| Formula | Case | Functional | H − H(Pm-3m) [meV per atom] |
|---|---|---|---|
| tetragonal perovskite strontium stannate | under 7.5 GPa | rigid-ion Morse (force field) | -7.98 |